1. a 6-atom Al cluster on bare Si(100), with buckled dimers (p(2×2)), lowest heaped or upright form: r2SCAN+rVV10 smallest Al-Al separation within the cluster 2.51 Å, d_min(Si_surf) 2.41 Å, net Hirshfeld spin moment of the cluster 0.0 Bohr magnetons, adhesion energy relative to the free cluster frozen in its supported geometry (positive = bound) 11.34 eV